## delafossite CuAlO2 [R-3m], +3% uniaxial strain along [1-100]
HSE results
energy relative to the unstrained structure: 6.513 meV per atom

## Mg₄SiGe₃P₂As₆ [P1, no. 1], -0.75% [001] uniaxial strain
PET-OMat-S (machine-learned potential) results
energy relative to the unstrained structure: 0.336 meV per atom
uniaxial stress σ (positive in tension): -0.559 GPa

## intermetallic Y₆Ru₄ZnCd [P4/mmm, no. 123], -1.5% [001] uniaxial strain
GGA-PBEsol results
remark: doubtful
energy relative to the unstrained structure: 0.976 meV per atom

## NiAl2 [C2/m], +0.75% biaxial strain in the (100) plane
PET-MAD-S 1.6 (machine-learned potential) results
energy relative to the unstrained structure: 1.165 meV per atom
mean in-plane stress σ∥ (positive = tensile): 1.795 GPa

## Mg₆SnO₈ (magnesium tin oxide) [Fm3̄m, no. 225], (001)-plane biaxial strain: +1.5%, cell clamped out of plane
r²SCAN results
energy relative to the unstrained structure: 4.133 meV per atom
mean in-plane stress σ∥ (positive = tensile): 4.566 GPa

## intermetallic Pt₇Pb [Fm3̄m, no. 225], biaxially strained by -2% in the (110) plane
EAM (force field) results
energy relative to the unstrained structure: 1.443 meV per atom
mean in-plane stress σ∥ (positive = tensile): -0.503 GPa

## wurtzite zinc telluride, (112̄0)-plane biaxial strain: +3%, cell clamped out of plane
Stillinger-Weber (force field) results
energy relative to the unstrained structure: 18.76 meV per atom
mean in-plane stress σ∥ (positive = tensile): 3.467 GPa

## ordered Si₀.₅Ge₀.₅ [P4̄m2, no. 115], biaxially strained by +1.5% in the (100) plane
GFN1-xTB (tight binding) results
energy relative to the unstrained structure: 4.699 meV per atom
mean in-plane stress σ∥ (positive = tensile): 2.124 GPa

## K2SiAsP [Ima2], -1.6% uniaxial strain along [001]
r²SCAN results
energy relative to the unstrained structure: 0.815 meV per atom
uniaxial stress σ (positive in tension): -0.564 GPa

## Sr₃MoO₆ (strontium molybdenum oxide) [C2/m, no. 12], uniaxial [010] strain of -2.25%, laterally clamped
r²SCAN results
energy relative to the unstrained structure: 4.670 meV per atom
uniaxial stress σ (positive in tension): -4.224 GPa

## MgHg3S4 [R3m], +0.8% biaxial strain in the (0001) plane
GGA-PBEsol results
energy relative to the unstrained structure: 0.953 meV per atom
mean in-plane stress σ∥ (positive = tensile): 0.779 GPa

## KYbBr3 [Pm-3m], +1.5% biaxial strain in the (111) plane, other dimensions held
GGA-PBEsol results
remark: 4f levels left out
energy relative to the unstrained structure: 2.380 meV per atom
mean in-plane stress σ∥ (positive = tensile): 0.769 GPa

## 1T-palladium ditelluride, shear strain of +1.5% between the [0001] and [11̄00] directions
MACE-MPA-0 (machine-learned potential) results
energy relative to the unstrained structure: 0.309 meV per atom
σ_shear: 0.248 GPa

## gallium [R3̄m, no. 166], biaxially strained by -1.5% in the (0001) plane
r²SCAN results
remark: doubtful
energy relative to the unstrained structure: 4.467 meV per atom

## Ga₆AsP₅ [C222, no. 21], uniaxial [010] strain of +1.6%, laterally clamped
r²SCAN results
energy relative to the unstrained structure: 2.137 meV per atom
uniaxial stress σ (positive in tension): 2.169 GPa

## intermetallic Cd₂LaRh [Cmcm, no. 63], +1% [010] uniaxial strain
PET-OMAD-S (machine-learned potential) results
remark: doubtful: it relaxed to a cell whose proportions differ from the given one's by over 8%
energy relative to the unstrained structure: 0.572 meV per atom
uniaxial stress σ (positive in tension): 0.876 GPa

## intermetallic Pd₅ZnBi [P4/mmm, no. 123], (001)-plane biaxial strain: +3%, cell clamped out of plane
PET-MAD-S 1.6 (machine-learned potential) results
energy relative to the unstrained structure: 22.06 meV per atom
mean in-plane stress σ∥ (positive = tensile): 6.353 GPa

## Hf₄ZrSnN₈ (hafnium zirconium tin nitride) [Amm2, no. 38], uniaxial [010] strain of +2.4%, laterally clamped
GGA-PBEsol results
energy relative to the unstrained structure: 11.25 meV per atom
uniaxial stress σ (positive in tension): 12.58 GPa

## intermetallic Au₃Cu₇ [C2/m, no. 12], -1.2% [100] uniaxial strain
EAM (force field) results
energy relative to the unstrained structure: 0.822 meV per atom
uniaxial stress σ (positive in tension): -1.675 GPa

## intermetallic CoCu₆Al₇ [P2/m, no. 10], (001)-plane biaxial strain: +1.5%, cell clamped out of plane
r²SCAN results
energy relative to the unstrained structure: 5.647 meV per atom
mean in-plane stress σ∥ (positive = tensile): 4.607 GPa

## Mg₂CdZnO₄ (magnesium cadmium zinc oxide) [P3m1, no. 156], biaxially strained by +1.2% in the (0001) plane
PET-MAD-S 1.6 (machine-learned potential) results
energy relative to the unstrained structure: 1.831 meV per atom
mean in-plane stress σ∥ (positive = tensile): 1.822 GPa

## intermetallic WMoIr₂Co₄ [Amm2, no. 38], biaxially strained by -0.5% in the (001) plane
MACE-MPA-0 (machine-learned potential) results
energy relative to the unstrained structure: 1.173 meV per atom
mean in-plane stress σ∥ (positive = tensile): -2.967 GPa

## naquite (iron monosilicide), (110)-plane biaxial strain: -4.5%, cell clamped out of plane
r²SCAN results
energy relative to the unstrained structure: 94.86 meV per atom
mean in-plane stress σ∥ (positive = tensile): -35.29 GPa

## AlGa₆N₂As₅ [Cm, no. 8], -2.4% [010] uniaxial strain
PET-OMAD-S (machine-learned potential) results
energy relative to the unstrained structure: 3.991 meV per atom
uniaxial stress σ (positive in tension): -2.928 GPa